compound; space group; theory; result
Nb₅Sr₄O₁₅; #12; DFT-r2SCAN; surface energy γ of the lowest-energy face in its most stable termination 1.08 J/m²
Fe3Pd8; C2/m; r2SCAN+rVV10; "surface energy γ of the lowest-energy face in its most stable termination 1.91 J/m²; work function of the most stable termination of the lowest-energy surface 4.97 eV"
Nb₂Te₃; #12; r2SCAN+rVV10; "surface energy γ of the lowest-energy face in its most stable termination 0.25 J/m²; work function of the most stable termination of the lowest-energy surface 4.73 eV"
CoFe₃; #123; DFT-r2SCAN; "surface energy γ of the lowest-energy face in its most stable termination 2.63 J/m²; work function of the most stable termination of the lowest-energy surface 4.86 eV"
Al₃Ir; #194; DFT-r2SCAN; "surface energy γ of the lowest-energy face in its most stable termination 1.27 J/m²; work function of the most stable termination of the lowest-energy surface 3.73 eV"
ordered TaTe₀.₅S₁.₅; #11; DFT-r2SCAN; "surface energy γ of the lowest-energy face in its most stable termination 0.05 J/m²; work function of the most stable termination of the lowest-energy surface 4.79 eV"
ordered FeGa₀.₂₅Al₀.₇₅; #139; DFT-r2SCAN; "surface energy γ of the lowest-energy face in its most stable termination 1.10 J/m²; work function of the most stable termination of the lowest-energy surface 4.15 eV"
ZnAg₃Ca₄; #25; DFT-r2SCAN; surface energy γ of the lowest-energy face in its most stable termination 0.65 J/m²
In₃BiTe₄; #139; r2SCAN+rVV10; "surface energy γ of the lowest-energy face in its most stable termination 0.33 J/m²; work function of the most stable termination of the lowest-energy surface 4.55 eV"
AgNb2Se4; Pnma; DFT-r2SCAN; "surface energy γ of the lowest-energy face in its most stable termination 0.07 J/m²; work function of the most stable termination of the lowest-energy surface 5.62 eV"
Sc₄SbTe₄; #12; r2SCAN+rVV10; "surface energy γ of the lowest-energy face in its most stable termination 0.49 J/m²; work function of the most stable termination of the lowest-energy surface 4.35 eV"
Ni₂Y₅; #15; DFT-PBEsol; surface energy γ of the lowest-energy face in its most stable termination 1.12 J/m²
Zr₄HfN; #15; DFT-r2SCAN; surface energy γ of the lowest-energy face in its most stable termination 1.85 J/m²
orthorhombic nickel germanide; -; DFT-r2SCAN; surface energy γ of the lowest-energy face in its most stable termination 1.24 J/m²
ScCu₃O₆; #65; DFT-r2SCAN; surface energy γ of the lowest-energy face in its most stable termination 0.87 J/m²
Nb₃Ge₂; #127; DFT-r2SCAN; "surface energy γ of the lowest-energy face in its most stable termination 1.24 J/m²; work function of the most stable termination of the lowest-energy surface 4.75 eV"
Pd₆Si; #63; DFT-r2SCAN; "surface energy γ of the lowest-energy face in its most stable termination 1.46 J/m²; work function of the most stable termination of the lowest-energy surface 4.74 eV"
Hf₆ON; #148; DFT-r2SCAN; "surface energy γ of the lowest-energy face in its most stable termination 1.59 J/m²; work function of the most stable termination of the lowest-energy surface 3.87 eV"
Bi₃CuZr₅; #193; r2SCAN+rVV10; "surface energy γ of the lowest-energy face in its most stable termination 1.12 J/m²; work function of the most stable termination of the lowest-energy surface 4.38 eV"
ScLa₄Te₅; #166; DFT-r2SCAN; surface energy γ of the lowest-energy face in its most stable termination 0.43 J/m²
Al₂AuGd; #63; DFT-r2SCAN; surface energy γ of the lowest-energy face in its most stable termination 1.27 J/m²
CuSbTe; #12; r2SCAN+rVV10; "surface energy γ of the lowest-energy face in its most stable termination 0.18 J/m²; work function of the most stable termination of the lowest-energy surface 4.02 eV"
TaNbMo; Fmm2; DFT-r2SCAN; "surface energy γ of the lowest-energy face in its most stable termination 2.40 J/m²; work function of the most stable termination of the lowest-energy surface 4.76 eV"
Sb₄Te₃; #166; r2SCAN+rVV10; "surface energy γ of the lowest-energy face in its most stable termination 0.14 J/m²; work function of the most stable termination of the lowest-energy surface 4.47 eV"